crystal & symmetry & case & theory & remark & result \\
\hline
MgGaAs & C2 & (001) surface plane, slab thickness = 15.0 Å & r2SCAN & doubtful: the cell's symmetry or starting geometry may have kept it from a lower structure & work function 3.27 eV \\
ScPd9Ag2 & P4/mmm & copper on the silver site, 1 out of 8 & r2SCAN & - & lattice parameter a 3.955 Å; unit-cell parameter c 11.83 Å; average bond length at the dopant site (12 nearest neighbors) 2.749 Å; change in average atomic volume -0.674 % \\
Pt3Ni & P-6m2 & neutral vacancy on the nickel sublattice, platinum-rich, 36 atoms/cell & HSE06 & doubtful: it includes the strain energy of another functional's geometry & energy of formation 0.99 eV \\
PbSnSeTe & P2/m & sulfur on the tellurium site (next to 2 Pb and 4 Sn), 25% S doping & r2SCAN & - & lattice parameter a 7.604 Å; lattice parameter b 4.399 Å; unit-cell parameter c 7.612 Å; average bond length at the dopant site (6 nearest neighbors) 3.068 Å; change in average atomic volume -2.864 % \\
Co2Pd & P-62m & (10-10) surface plane, slab thickness = 3.9 Å & PBEsol & - & net magnetic moment μ 1.39 μB per atom \\
InGaS3 & Cmc21 & - & r2SCAN+D3(BJ) & - & directionally averaged hole effective mass (harmonic mean) 0.805 m_e \\
Sc3FeC3 & Cmcm & platinum on the iron site, 1 out of 4 & r2SCAN & - & lattice parameter a 8.254 Å; lattice parameter b 9.600 Å; unit-cell parameter c 4.676 Å; average bond length at the dopant site (3 nearest neighbors) 2.022 Å; change in average atomic volume 1.737 % \\
SrPbCdO2Cl2 & Cm & neutral lead-on-cadmium antisite, 28 atoms per supercell & r2SCAN & - & theoretical width of the largest electronic gap close to E_F 2.901 eV; theoretical energy gap between occupied and unoccupied states 2.901 eV \\